## wurtzite AlN (space group P63mc), Sc on Al's site next to interstitial N, charge +2, spin 1/2, about Cs symmetry, nucleus: N with 4 Al at 1.83 to 1.91 Å, 2.91 Å from the atom with the most spin, mean of 2 alike
PBEsol on HSE06 geometries results
¹⁴N Fermi contact hyperfine constant: 2.27 MHz
¹⁴N dipolar HFCC A_dip (A∥ = A_iso + 2A_dip): 0.75 MHz
quadrupolar coupling constant CQ for nitrogen-14: 0.26 MHz
Voronoi atomic spin population ρ: 0.013 electrons